the product complex of the gas-phase ligand exchange MoO2(acac)2 + BCl3 → MoO2(acac)Cl + BCl2OC(CH3)(CHC(CH3)(O)), singlet; acac: acetylacetonate / ωB97M-V//ωB97X-D3(BJ) (remark: not checked against measurements) / enthalpy relative to the separated reactants at 298 K: -146.5 kJ/mol
reactant complex of the gas-phase silylation Cu(acac)2 + SiHCl3 → Cu(SiCl3)(acac) + Hacac, doublet; Hacac: acetylacetone (enol), acac: acetylacetonate / ωB97M-V//ωB97X-D3(BJ) (remark: not checked against measurements) / enthalpy relative to the separated reactants at 298 K: -28.2 kJ/mol
intermediate of the gas-phase ligand exchange Nb((CH3)3CN)(N(CH3)2)3 + BCl3 → Nb((CH3)3CN)(N(CH3)2)2Cl + BCl2N(CH3)2, singlet, with both the old and the new bonds / ωB97M-V//ωB97X-D3(BJ) (remark: not checked against measurements) / enthalpy relative to the separated reactants at 298 K: -184.4 kJ/mol
the reactant complex of the gas-phase protolysis Mo(NH2)3Cl + NH3 → Mo(NH2)4 + HCl, triplet / PBE0-D3(BJ)//ωB97X-D3(BJ) (remark: not checked against measurements) / enthalpy relative to the separated reactants at 298 K: -81.4 kJ/mol
the reactant complex of the gas-phase silylation Sc(N(CH3)2)3 + Si2H6 → Sc(N(CH3)2)2(SiH3) + SiH3N(CH3)2, singlet / ωB97M-V//ωB97X-D3(BJ) (remark: not checked against measurements) / enthalpy relative to the separated reactants at 298 K: -37.1 kJ/mol
reactant adduct in the vapor-phase ligand-exchange step HfH$_{2}$F$_{2}$ + AlH$_{3}$ → HfH$_{3}$F + AlH$_{2}$F, singlet / r2SCAN-D4//ωB97X-D3(BJ) (remark: not checked against measurements) / enthalpy relative to the separated reactants at 298 K: -165.0 kJ/mol
the reactant complex of the gas-phase protolysis YCp3 + N2H4 → Y(NH2NH)Cp2 + CpH, singlet / r2SCAN-D4//ωB97X-D3(BJ) (remark: not checked against measurements) / enthalpy relative to the separated reactants at 298 K: -84.7 kJ/mol
product complex of the gas-phase abstraction Ni(tmeda)Cl2 + NH2 → Ni(CH3N(CH3)CH2CHN(CH3)CH3)Cl2 + NH3, doublet; tmeda: tetramethylethylenediamine / PW6B95-D3(BJ)//ωB97X-D3(BJ) (remark: not checked against measurements; spin-contaminated) / enthalpy relative to the separated reactants at 298 K: -142.0 kJ/mol
product complex of the gas-phase protolysis TaCp(CO)4 + HCOOH → Ta(HCOO)(CO)4 + CpH, singlet / PW6B95-D3(BJ)//ωB97X-D3(BJ) (remark: not checked against measurements) / enthalpy relative to the separated reactants at 298 K: 88.3 kJ/mol
initial complex of RhCl(PF3)2 with SiH(CH3)3 on the gas-phase ligand-exchange pathway to RhH(PF3)2 + SiCl(CH3)3, singlet / PBE0-D3(BJ)//ωB97X-D3(BJ) (remark: not checked against measurements) / enthalpy relative to the separated reactants at 298 K: -104.2 kJ/mol
entrance-channel complex of the gas-phase RhCl3 + PH3 → Rh(PH2)Cl2 + HCl protolysis, singlet / ωB97M-V//ωB97X-D3(BJ) (remark: not checked against measurements; a ground state's spin is unsure) / enthalpy relative to the separated reactants at 298 K: -183.1 kJ/mol
the product complex of the gas-phase ligand exchange GaH(CH3)2 + AlH3 → GaH2(CH3) + AlH2(CH3), singlet / PW6B95-D3(BJ)//ωB97X-D3(BJ) (remark: not checked against measurements) / enthalpy relative to the separated reactants at 298 K: -141.2 kJ/mol